Relaxed structures from a DFT study of atomic H adsorbed on Al-terminated RuAl(100) precovered with 3.7 N(CH3)2 per nm²

They can include metastable forms and reference structures, such as a clean host or a free molecule. Learned potentials proposed many of the starting structures, and made any amorphous part.

A slab (Al48C8H25N4Ru36), relaxed in rev-vdW-DF2 with the first 48 atoms held:
121
Lattice="10.7907 0 0 -4.1503 9.9606 0 0 0 25" pbc="T T F"
Al 0 0 6
Al 4.15 0.83 6
Al 8.3 1.66 6
Al 1.66 2.49 6
Al 5.81 3.32 6
Al -0.83 4.15 6
Al 3.32 4.98 6
Al 7.471 5.81 6
Al 0.83 6.64 6
Al 4.98 7.471 6
Al -1.66 8.3 6
Al 2.49 9.131 6
Ru 2.075 0.415 7.496
Ru 6.225 1.245 7.496
Ru -0.415 2.075 7.496
Ru 3.735 2.905 7.496
Ru 7.886 3.735 7.496
Ru 1.245 4.565 7.496
Ru 5.395 5.395 7.496
Ru -1.245 6.225 7.496
Ru 2.905 7.056 7.496
Ru 7.055 7.886 7.496
Ru 0.415 8.716 7.496
Ru 4.565 9.546 7.496
Al 0 0 8.993
Al 4.15 0.83 8.993
Al 8.3 1.66 8.993
Al 1.66 2.49 8.993
Al 5.81 3.32 8.993
Al -0.83 4.15 8.993
Al 3.32 4.98 8.993
Al 7.471 5.81 8.993
Al 0.83 6.64 8.993
Al 4.98 7.471 8.993
Al -1.66 8.3 8.993
Al 2.49 9.131 8.993
Ru 2.075 0.415 10.489
Ru 6.225 1.245 10.489
Ru -0.415 2.075 10.489
Ru 3.735 2.905 10.489
Ru 7.886 3.735 10.489
Ru 1.245 4.565 10.489
Ru 5.395 5.395 10.489
Ru -1.245 6.225 10.489
Ru 2.905 7.056 10.489
Ru 7.055 7.886 10.489
Ru 0.415 8.716 10.489
Ru 4.565 9.546 10.489
Al 5.777 3.363 11.949
Al 0.882 6.626 11.949
Al 4.13 0.819 11.954
Al 8.358 1.621 11.968
Al 1.651 2.477 11.986
Al -0.832 4.127 11.954
Al 3.325 4.988 12.034
Al 7.421 5.842 11.996
Al 4.978 7.467 12.022
Al -1.718 8.338 11.968
Al 2.538 9.097 11.996
Al 0.009 0.014 12.062
Ru 6.23 1.245 13.408
Ru 7.875 3.732 13.406
Ru -1.247 6.23 13.408
Ru 0.416 8.705 13.406
Ru 3.731 2.845 13.489
Ru 1.191 4.538 13.489
Ru 2.114 0.482 13.618
Ru -0.368 2.137 13.618
Ru 5.375 5.429 13.636
Ru 2.944 7.049 13.636
Ru 7.013 7.887 13.615
Ru 4.583 9.507 13.615
Al 8.297 1.667 14.7
Al 5.813 3.307 14.691
Al 0.817 6.638 14.691
Al -1.652 8.3 14.7
Al 4.299 0.711 14.943
Al -0.996 4.242 14.943
Al 7.541 5.763 14.922
Al 2.42 9.178 14.922
Al 1.72 2.58 15.045
Al 3.242 4.864 14.954
Al 0.039 0.059 15.071
Al 4.98 7.47 15.192
N 8.603 5.045 16.544
N 1.348 9.881 16.544
N 2.497 3.746 16.576
H 6.685 1.637 16.849
H 7.416 3.324 16.81
H -1.065 6.804 16.848
H 4.992 7.487 16.827
H 0.22 8.12 16.81
N 0.258 0.388 16.912
H 4.255 2.601 16.853
H 0.764 4.929 16.853
H 9.332 1.582 17.129
H -2.126 9.23 17.129
C 6.231 0.828 17.437
C 7.868 4.119 17.417
C -1.633 6.072 17.436
C 0.778 8.845 17.417
C 3.491 3.111 17.458
C 1.529 4.419 17.457
C 9.987 0.925 17.73
C -2.985 9.578 17.73
H 7.04 0.297 17.971
H 7.057 4.639 17.961
H -2.435 6.611 17.972
H 1.571 8.299 17.961
H 3.018 2.361 18.12
H 1.018 3.695 18.12
H 4.001 3.861 18.092
H 2.025 5.178 18.092
H 9.349 0.133 18.18
H 5.565 1.282 18.194
H 8.535 3.646 18.162
H -0.956 5.634 18.193
H -3.468 8.683 18.18
H 0.083 9.278 18.161
H 1.576 0.223 18.567
H -0.405 1.539 18.567

A slab (Al48C8H25N4Ru36), relaxed in rev-vdW-DF2 with the first 48 atoms held:
121
Lattice="10.7907 0 0 -4.1503 9.9606 0 0 0 25" pbc="T T F"
Al 0 0 6
Al 4.15 0.83 6
Al 8.3 1.66 6
Al 1.66 2.49 6
Al 5.81 3.32 6
Al -0.83 4.15 6
Al 3.32 4.98 6
Al 7.471 5.81 6
Al 0.83 6.64 6
Al 4.98 7.471 6
Al -1.66 8.3 6
Al 2.49 9.131 6
Ru 2.075 0.415 7.496
Ru 6.225 1.245 7.496
Ru -0.415 2.075 7.496
Ru 3.735 2.905 7.496
Ru 7.886 3.735 7.496
Ru 1.245 4.565 7.496
Ru 5.395 5.395 7.496
Ru -1.245 6.225 7.496
Ru 2.905 7.056 7.496
Ru 7.055 7.886 7.496
Ru 0.415 8.716 7.496
Ru 4.565 9.546 7.496
Al 0 0 8.993
Al 4.15 0.83 8.993
Al 8.3 1.66 8.993
Al 1.66 2.49 8.993
Al 5.81 3.32 8.993
Al -0.83 4.15 8.993
Al 3.32 4.98 8.993
Al 7.471 5.81 8.993
Al 0.83 6.64 8.993
Al 4.98 7.471 8.993
Al -1.66 8.3 8.993
Al 2.49 9.131 8.993
Ru 2.075 0.415 10.489
Ru 6.225 1.245 10.489
Ru -0.415 2.075 10.489
Ru 3.735 2.905 10.489
Ru 7.886 3.735 10.489
Ru 1.245 4.565 10.489
Ru 5.395 5.395 10.489
Ru -1.245 6.225 10.489
Ru 2.905 7.056 10.489
Ru 7.055 7.886 10.489
Ru 0.415 8.716 10.489
Ru 4.565 9.546 10.489
Al 8.325 1.665 11.944
Al -1.668 8.313 11.947
Al 0.005 0.023 12.001
Al 4.103 0.862 12.001
Al 1.681 2.478 12.006
Al 5.778 3.36 11.981
Al -0.797 4.128 11.982
Al 3.32 4.975 12.045
Al 7.45 5.799 11.953
Al 0.875 6.616 11.97
Al 4.961 7.461 11.981
Al 2.49 9.101 11.963
Ru 6.222 1.251 13.419
Ru 7.053 7.886 13.427
Ru 0.415 8.698 13.415
Ru 7.935 3.752 13.471
Ru 1.252 4.554 13.548
Ru -1.231 6.188 13.483
Ru 4.515 9.537 13.48
Ru 2.067 0.398 13.637
Ru -0.426 2.056 13.564
Ru 5.352 5.449 13.595
Ru 3.754 2.887 13.723
Ru 2.958 7.112 13.655
Al 8.267 1.652 14.711
Al 5.927 3.358 14.735
Al 7.47 5.822 14.739
Al 0.838 6.65 14.741
Al -1.652 8.242 14.718
Al 1.584 2.482 14.828
Al 4.242 0.687 14.927
Al 2.361 9.219 14.941
Al 6.569 9.869 14.94
Al -0.805 4.145 15.03
Al 5.089 7.606 14.994
Al 3.257 5.046 15.09
H 3.862 2.793 15.386
N 5.32 0.048 16.56
N 5.889 8.769 16.574
H 0.06 8.218 16.848
H 6.397 1.859 16.863
N -0.868 4.197 16.9
H -3.126 7.627 16.854
H 4.137 9.916 16.869
N 3.16 4.945 16.953
H 8.746 2.473 17.141
H 1.735 3.39 17.092
H 0.467 5.806 17.17
H 4.404 6.599 17.302
C 5.862 1.091 17.447
C 6.913 8.171 17.45
C 0.53 9.017 17.443
C 4.93 9.442 17.465
C 2.606 3.808 17.642
C -0.423 5.349 17.645
C 8.977 3.421 17.66
H -1.202 6.145 17.748
H 3.337 2.979 17.806
H 8.001 3.941 17.829
C 4.051 5.686 17.812
H 5.056 1.593 18.014
H -3.351 8.948 18.036
H 9.573 0.267 18.068
H 4.961 5.113 18.113
H 1.27 8.547 18.117
H -0.257 9.481 18.067
H 6.572 0.669 18.183
H 6.465 7.453 18.161
H 4.454 8.726 18.163
H 2.214 4.088 18.641
H 9.377 3.153 18.661
H -0.116 5.071 18.675
H 3.547 6.004 18.75

A slab (Al48C8H25N4Ru36), relaxed in rev-vdW-DF2 with the first 48 atoms held:
121
Lattice="10.7907 0 0 -4.1503 9.9606 0 0 0 25" pbc="T T F"
Al 0 0 6
Al 4.15 0.83 6
Al 8.3 1.66 6
Al 1.66 2.49 6
Al 5.81 3.32 6
Al -0.83 4.15 6
Al 3.32 4.98 6
Al 7.471 5.81 6
Al 0.83 6.64 6
Al 4.98 7.471 6
Al -1.66 8.3 6
Al 2.49 9.131 6
Ru 2.075 0.415 7.496
Ru 6.225 1.245 7.496
Ru -0.415 2.075 7.496
Ru 3.735 2.905 7.496
Ru 7.886 3.735 7.496
Ru 1.245 4.565 7.496
Ru 5.395 5.395 7.496
Ru -1.245 6.225 7.496
Ru 2.905 7.056 7.496
Ru 7.055 7.886 7.496
Ru 0.415 8.716 7.496
Ru 4.565 9.546 7.496
Al 0 0 8.993
Al 4.15 0.83 8.993
Al 8.3 1.66 8.993
Al 1.66 2.49 8.993
Al 5.81 3.32 8.993
Al -0.83 4.15 8.993
Al 3.32 4.98 8.993
Al 7.471 5.81 8.993
Al 0.83 6.64 8.993
Al 4.98 7.471 8.993
Al -1.66 8.3 8.993
Al 2.49 9.131 8.993
Ru 2.075 0.415 10.489
Ru 6.225 1.245 10.489
Ru -0.415 2.075 10.489
Ru 3.735 2.905 10.489
Ru 7.886 3.735 10.489
Ru 1.245 4.565 10.489
Ru 5.395 5.395 10.489
Ru -1.245 6.225 10.489
Ru 2.905 7.056 10.489
Ru 7.055 7.886 10.489
Ru 0.415 8.716 10.489
Ru 4.565 9.546 10.489
Al 4.122 0.849 11.972
Al 8.342 1.623 11.958
Al 1.66 2.49 11.995
Al 5.769 3.357 11.958
Al -0.802 4.131 11.972
Al 3.321 4.982 12.049
Al 7.434 5.835 11.985
Al 0.88 6.616 11.958
Al 4.98 7.471 12.011
Al -1.71 8.325 11.958
Al 2.527 9.106 11.985
Al 6.639 9.959 12.049
Ru 6.224 1.247 13.408
Ru 7.887 3.734 13.408
Ru -1.243 6.224 13.408
Ru 0.413 8.716 13.408
Ru 2.097 0.43 13.571
Ru -0.409 2.101 13.571
Ru 3.729 2.879 13.571
Ru 1.223 4.55 13.571
Ru 5.4 5.438 13.6
Ru 2.943 7.076 13.6
Ru 7.018 7.865 13.6
Ru 4.561 9.503 13.6
Al 8.278 1.659 14.703
Al 5.833 3.321 14.703
Al 0.822 6.662 14.703
Al -1.652 8.279 14.703
Al 4.269 0.751 14.946
Al 1.66 2.49 14.875
Al -0.949 4.229 14.946
Al 7.568 5.745 14.941
Al 2.393 9.195 14.941
Al 0.015 0.022 15.039
Al 3.306 4.958 15.039
Al 4.98 7.471 15.164
N 8.694 4.995 16.538
N 1.267 9.946 16.538
H 6.584 1.715 16.829
H 7.527 3.265 16.829
H -0.951 6.738 16.829
H 4.98 7.471 16.794
H 0.121 8.202 16.829
N 0.138 0.207 16.896
N 3.183 4.774 16.896
H 9.198 1.38 17.106
H 4.914 3.601 17.105
H 1.433 5.917 17.106
H -2.262 9.024 17.105
C 6.089 0.942 17.429
C 8.022 4.039 17.429
C -1.474 5.983 17.429
C 0.644 8.957 17.429
C 9.85 0.72 17.704
C 4.262 4.261 17.704
C 2.294 5.57 17.704
C -3.123 9.371 17.704
H 6.856 0.442 18.047
H 7.254 4.538 18.047
H -2.231 6.499 18.047
H 1.401 8.442 18.047
H 5.369 1.437 18.105
H 8.742 3.543 18.105
H 4.901 5.071 18.122
H -0.739 5.51 18.105
H 2.794 6.472 18.123
H 7.168 8.469 18.123
H -0.091 9.43 18.105
H 5.062 9.871 18.123
H 10.228 1.323 18.558
H 3.885 3.659 18.558
H 1.884 4.989 18.558
H -2.712 9.952 18.558
